Within HSE06, a (10-10) film of MgScCu2 (about 11 Å thick (on the ordered crystal's own axes), with Ag for the outermost Cu) is found to have a D(E) averaged from about 0.2 eV below to about 0.2 eV above E$_F$ of 0.519 states/eV per atom.

Within r2SCAN, the LaRhPdSbAs (100) surface (space group P4/nmm, No. 129) (13.4 Å film) is found to have a D(E) averaged from about 0.2 eV below to about 0.2 eV above E$_F$ of 0.514 states/eV per atom.

SrTaIr$_2$Al (space group I$\bar{4}$m2, No. 119) was studied in vdW-DF-cx, where its D(E) averaged from about 0.2 eV below to about 0.2 eV above E$_F$ equals 0.737 states/eV per atom.

the LuZn$_2$ (110) surface (space group Imma, No. 74) (5.5 Å film) was studied in HISS, where its D(E) averaged from about 0.2 eV below to about 0.2 eV above E$_F$ equals 0.554 states/eV per atom.

Within r2SCAN, a (100) film of BaYb$_2$NiO$_5$ (about 7 Å thick, with Mn for the outermost Ni) (remark: 4f moments left out) is found to have a D(E) averaged from about 0.2 eV below to about 0.2 eV above E$_F$ of 0.355 states/eV per atom, a spin polarization ratio near the Fermi energy of 6.12 % and a highest spin moment of any atom of 3.817 μB.

A (10-11) film of Zr$_3$O$_2$ (about 12 Å thick) was studied in PBEsol, where its D(E) averaged from about 0.2 eV below to about 0.2 eV above E$_F$ equals 0.543 states/eV per atom.

Within r2SCAN, a (001) film of SrPd$_5$Bi$_2$ (about 12 Å thick (on the ordered crystal's own axes), with Sb for the outermost Bi) is found to have a D(E) averaged from about 0.2 eV below to about 0.2 eV above E$_F$ of 0.649 states/eV per atom.

Within PBEsol+SOC, the MnIr$_2$Al$_4$ (0001) surface (space group R$\bar{3}$m, No. 166) (6.7 Å film) is found to have a D(E) averaged from about 0.2 eV below to about 0.2 eV above E$_F$ of 0.608 states/eV per atom, a highest spin moment of any atom of 3.061 μB and a magnitude of the largest atomic orbital magnetic moment of 0.035 μB.